Simulation summary

When a sheet of ReSTe (on the lattice of WSTe) is calculated with r2SCAN, the electronic density of states near the Fermi level (within about 0.2 eV) is 1.107 states/eV per atom.
When 2H-gold ((11-20)-plane biaxial strain: -0.5%) is calculated with LDA (remark: doubtful), the electronic density of states near the Fermi level (within about 0.2 eV) is 0.320 states/eV per atom.
We ran PBEsol on monoclinic NiAg3Al3 (space group No. 8) and found that its electronic density of states near the Fermi level (within about 0.2 eV) is 0.237 states/eV per atom.
We ran LDA+SOC on rocksalt hafnium mononitride and found that its electronic density of states near the Fermi level (within about 0.2 eV) is 0.309 states/eV per atom and its mean magnitude of the group velocity on the Fermi surface is 10.55 10⁵ m/s.
When CoAg (space group P3m1) is calculated with WC, the electronic density of states near the Fermi level (within about 0.2 eV) is 0.573 states/eV per atom, the mean magnitude of the group velocity on the Fermi surface is 4.701 10⁵ m/s, the spin polarisation of the electronic states near the Fermi level is -47.28 % and the maximum spin magnetic moment on a single atom is 1.728 Bohr magnetons.
When cubic trichromium silicide (Cr3Si) (space group No. 223) ((110)-plane biaxial strain: -1%) is calculated with r2SCAN, the electronic density of states near the Fermi level (within about 0.2 eV) is 0.639 states/eV per atom, the strain energy per atom is 3.872 meV per atom and the average in-plane stress (σxx + σyy)/2 (tensile > 0) is -5.687 GPa.
When cubic cerium hexaboride (CeB6) (space group No. 221) is calculated with LDA (remark: doubtful), the electronic density of states near the Fermi level (within about 0.2 eV) is 0.984 states/eV per atom and the spin polarisation of the electronic states near the Fermi level is 92.16 %.
When an ultrathin sheet of tantalum diselenide (TaSe2) is calculated with LDA, the electronic density of states near the Fermi level (within about 0.2 eV) is 0.606 states/eV per atom.
We ran LDA on an ultrathin sheet of ordered Hf0.5Zr0.5SeTe (+1.2% in-plane biaxial strain) (remark: doubtful) and found that its electronic density of states near the Fermi level (within about 0.2 eV) is 0.191 states/eV per atom.
When hexagonal niobium monocarbide (NbC) (space group No. 194) is calculated with r2SCAN, the electronic density of states near the Fermi level (within about 0.2 eV) is 0.436 states/eV per atom and the mean magnitude of the group velocity on the Fermi surface is 6.127 10⁵ m/s.
When Ag2CuSn (space group P3m1) (at 10 GPa) is calculated with PBE, the electronic density of states near the Fermi level (within about 0.2 eV) is 0.298 states/eV per atom.
When trigonal TaWN2 (space group No. 156) ((0001)-plane biaxial strain: +1.6%) is calculated with LDA (VWN), the electronic density of states near the Fermi level (within about 0.2 eV) is 0.631 states/eV per atom.
When PtNi3GeSi3 (space group Pm) (+2.4% uniaxial strain along [010]) is calculated with PBE, the electronic density of states near the Fermi level (within about 0.2 eV) is 0.292 states/eV per atom.
When orthorhombic nickel monosilicide (space group No. 62) (+2% (001) biaxial strain, out-of-plane dimension fixed) is calculated with PBEsol, the electronic density of states near the Fermi level (within about 0.2 eV) is 0.254 states/eV per atom, the strain energy per atom is 13.43 meV per atom and the average in-plane stress (σxx + σyy)/2 (tensile > 0) is 8.302 GPa.
When rhombohedral TiPd (space group No. 166) is calculated with optB88-vdW (remark: doubtful), the electronic density of states near the Fermi level (within about 0.2 eV) is 1.302 states/eV per atom.
When orthorhombic MgPd3 (space group No. 65) (-3.6% [001] uniaxial strain) is calculated with LAK (remark: doubtful: the average over energy may be far from the value at the Fermi level itself, and can even change the other way), the electronic density of states near the Fermi level (within about 0.2 eV) is 0.638 states/eV per atom and the mean magnitude of the group velocity on the Fermi surface is 4.345 10⁵ m/s.
We ran LDA on MnMoB2 (space group I-4m2) and found that its electronic density of states near the Fermi level (within about 0.2 eV) is 0.390 states/eV per atom, its spin polarisation of the electronic states near the Fermi level is -13.85 % and its maximum spin magnetic moment on a single atom is 1.569 Bohr magnetons.
We ran PBEsol on tetragonal AgGaSeTe (space group No. 99) (in the InGaSeTe lattice) (remark: doubtful) and found that its electronic density of states near the Fermi level (within about 0.2 eV) is 0.530 states/eV per atom.
We ran PBE on rhombohedral BaZrPI (space group No. 160) ((10-10)-plane biaxial strain: -0.8%) (remark: doubtful) and found that its electronic density of states near the Fermi level (within about 0.2 eV) is 0.354 states/eV per atom.
When Pd (space group Fm-3m) is calculated with PBE, the electronic density of states near the Fermi level (within about 0.2 eV) is 2.249 states/eV per atom, the mean magnitude of the group velocity on the Fermi surface is 2.744 10⁵ m/s, the shear modulus (VRH average) is 43.39 GPa, the Young's modulus E in the Hill approximation is 119.9 GPa, the elastic tensor component C11 is 200.9 GPa and the elastic tensor component C12 is 152.1 GPa. Measurements on it find a shear modulus of 48 GPa (polycrystal, 298 K), a Young's modulus of 117 GPa (99.5% purity), a C11 of 227 GPa (cubic, single crystal, 298 K, adiabatic) and a C12 of 177.1 GPa (single crystal, 293 K, ultrasonic).
We ran PBE+D3 on Na2Ga2Se3Te (space group P3m1) (on the lattice of In2Ga2Se3Te) and found that its electronic density of states near the Fermi level (within about 0.2 eV) is 0.840 states/eV per atom.
We ran PBEsol on orthorhombic Mn3Fe5 (space group No. 35) (applied [100]–[001] shear of +6.75%) and found that its electronic density of states near the Fermi level (within about 0.2 eV) is 1.209 states/eV per atom, its spin polarisation of the electronic states near the Fermi level is 45.16 %, its maximum spin magnetic moment on a single atom is 2.296 Bohr magnetons, its strain energy per atom is 22.86 meV per atom and its τ is 10.05 GPa.
We ran PBE on orthorhombic RuCoCuAl3 (space group No. 38) (-2.4% [100] uniaxial strain) and found that its electronic density of states near the Fermi level (within about 0.2 eV) is 0.432 states/eV per atom, its spin polarisation of the electronic states near the Fermi level is 0.56 %, its maximum spin magnetic moment on a single atom is 0.305 Bohr magnetons, its strain energy per atom is 3.780 meV per atom and its uniaxial stress (+ tensile, − compressive) is -3.958 GPa.
We ran PBE on tetragonal ZrCrN2 (space group No. 123) and found that its electronic density of states near the Fermi level (within about 0.2 eV) is 0.369 states/eV per atom, its mean magnitude of the group velocity on the Fermi surface is 5.469 10⁵ m/s, its spin polarisation of the electronic states near the Fermi level is 27.31 %, its shear modulus (VRH average) is 147.0 GPa, its Young's modulus E in the Hill approximation is 362.6 GPa and its elastic tensor component C11 is 436.0 GPa.